Simulation summary

Within r2SCAN+U, NaCuCo2F8 [Cmmm] is found to have a worst-axis resistivity scaling figure of merit ρ_0 × λ of 156 ×10⁻¹⁶ Ω m² and a degree of transport spin polarisation of 73 %.
Within r²SCAN, intermetallic V12MoAu3 [Pmmm, orthorhombic] is found to have an average Bader volume per V atom of 11.7 Å3, an average Bader volume per Mo atom of 20.5 Å3 and an average Bader volume per Au atom of 22.6 Å3.
RbLuMnSe3 (rubidium lutetium manganese selenide) [Cmcm, orthorhombic] was studied in r2SCAN+rVV10, where its average Bader volume per Rb atom equals 28.0 Å3, its average Bader volume per Lu atom equals 14.5 Å3, its average Bader volume per Mn atom equals 13.9 Å3 and its average Bader volume per Se atom equals 36.5 Å3.
TiS2Cl2 [C2/m, monoclinic] was studied in r2SCAN+rVV10, where its valence-band density-of-states effective mass equals 6.5 m0, its effective DOS N_v (T = 300 K) equals 4.2e+20 cm⁻³ and its energy offset between the first and second valence bands equals 0.55 eV.
Within r2SCAN+rVV10, Sr8P5F [I-4, tetragonal] is found to have an average electron effective mass of 0.40 m0.
intermetallic Sc2RuPt [P4/mmm, tetragonal] was studied in r²SCAN, where its calculated energy band gap equals 0.00 eV.
intermetallic BaSr3Cu2 [C2/m, monoclinic] was studied in r2SCAN+rVV10, where its 11 component of the elastic stiffness tensor in Voigt notation equals 24.5 GPa, its 12 component of the elastic stiffness tensor in Voigt notation equals 9.6 GPa, its 13 component of the elastic stiffness tensor in Voigt notation equals 7.8 GPa, its 22 component of the elastic stiffness tensor in Voigt notation equals 39.9 GPa, its 23 component of the elastic stiffness tensor in Voigt notation equals 9.4 GPa and its 33 component of the elastic stiffness tensor in Voigt notation equals 26.1 GPa.
LaPt3Sb (lanthanum platinum antimonide) [I4mm, tetragonal] was studied in r²SCAN, where its DOS at E_F with SOC equals 0.48 per eV per atom.
RaMn(AsO4)2 [C2/m, monoclinic] was studied in r2SCAN+U shifted to the HSE06 gap, where its index of refraction at 589 nm along a principal axis tilted 26° from a equals 1.96, its b-axis refractive index at 589 nm equals 1.98 and its index of refraction at 589 nm for light polarized 21° from the c-axis equals 2.00.
Within r2SCAN+U, FeP2O7 [P21/m, monoclinic] is found to have a bare plasma frequency ω_pl of 1.13 eV, an rms band velocity at the Fermi level of 1.33 ×10⁵ m/s, a resistivity–mean free path product (ρλ) of 54.9 ×10⁻¹⁶ Ω m², a lowest Drude plasma frequency of 0.56 eV, an ω_p,max of 1.69 eV and a resistivity–mean free path product along the best axis of 24.9 ×10⁻¹⁶ Ω m².
Within r²SCAN, NaAg2US4 (sodium silver uranium sulfide) [I-4m2, tetragonal] is found to have an electron occupation of the 4d subshell per silver atom of 9.8, an occupied Ag 4d band center relative to the Fermi level of -3.90 eV, an electron occupation of the 6d subshell per uranium atom of 2.6, an electron occupation of the 5f subshell per uranium atom of 2.9, an occupied U 5f band center relative to the Fermi level of -1.63 eV and an electron occupation of the 3p subshell per sulfur atom of 4.7.
CaNiSi (calcium nickel silicide) [C2/m, monoclinic] was studied in r²SCAN, where its worst-axis resistivity scaling figure of merit ρ_0 × λ equals 46.7 ×10⁻¹⁶ Ω m².
HfNi2As (hafnium nickel arsenide) [P63/mmc, hexagonal] was studied in r²SCAN, where its R at λ = 450 nm equals 40 %, its R at λ = 550 nm equals 45 %, its R at λ = 633 nm equals 46 % and its R at λ = 650 nm equals 45 %.
CaSnSb [Cmcm] was studied in r2SCAN+rVV10, where its ΔH_f equals -0.62 eV atom⁻¹.
LaGdZn6Si3 [P-6] was studied in r²SCAN, where its Gd NQCC (absolute value) equals 107 MHz, its max. NQR freq. (Gd) equals 53.7 MHz, its principal EFG component V_zz at the Si site equals 1.09 ×10²¹ V/m² and its quadrupole asymmetry parameter for silicon equals 0.44.
GaGeMoO6 [P42nm, tetragonal] was studied in r2SCAN+U, where its shear modulus G equals 131 GPa, its Young's modulus E equals 333 GPa, its Poisson's ratio ν equals 0.27, its calculated density equals 6.10 g/cm³, its bulk modulus −V(∂P/∂V) equals 244 GPa and its Ranganathan–Ostoja-Starzewski anisotropy index equals 0.87.
CaY2InN (calcium yttrium indium nitride) [P4/mmm, tetragonal] was studied in r²SCAN, where its perceptual lightness L* equals 73, its a* (CIELAB colour) equals -4, its b* equals -1 and its chroma C* equals 4.
PbInSnBr5 (lead indium tin bromide) [C2/c, monoclinic] was studied in r2SCAN+rVV10, where its average volume per atom equals 36.9 Å^3/atom.
Within HSE, FrTiPo2 [C2/c] is found to have a calculated minimum direct band gap of 1.83 eV and a calculated E_gap with SO coupling of 1.81 eV.
Within r2SCAN+rVV10 shifted to the HSE06 gap, Si2O3(OH)2 [C2, monoclinic] is found to have an energy at which direct absorption first reaches 1 per micrometre of 8.85 eV, a calculated offset of the absorption onset above the band gap of 1.27 eV, an energy at which direct absorption first reaches 10 per micrometre of 9.33 eV, a 589 nm absorption coefficient due to k-conserving transitions of 0.00 per μm and a photovoltaic efficiency limit of a 0.5 μm film from direct optical transitions of 0.0 %.
Ba8RhPd3 [C222] was studied in r²SCAN, where its Ba 5d projected DOS at the Fermi level (states/eV per Ba atom) equals 0.60, its Rh 4d projected DOS at the Fermi level (states/eV per Rh atom) equals 0.090 and its Pd 4d projected DOS at the Fermi level (states/eV per Pd atom) equals 0.029.
Within r2SCAN+U, La3MoO7 (lanthanum molybdenum oxide) [P212121, orthorhombic] is found to have a maximum sphere-projected spin moment of 0.49 Bohr magnetons, an average spin splitting within 1 eV below the valence band maximum of 0.001 eV, an average spin splitting in the lowest 1 eV of unoccupied states of 0.003 eV and an energy difference E_non-AM − E_AM between the most stable non-altermagnetic and altermagnetic orders of 0.3 meV per magnetic atom.
Within r²SCAN, intermetallic W2FePt [I4/mmm, tetragonal] is found to have a Fe-site μ_spin magnitude (incl. SOC) of 2.58 Bohr magnetons.
Within r2SCAN+U+rVV10, NiSeO2 [C2, monoclinic] is found to have a hole effective mass along b of 1.4 m0, a hole eff. mass (15° from c) of 5.1 m0 and a m_h* (15° from a*) of 16 m0.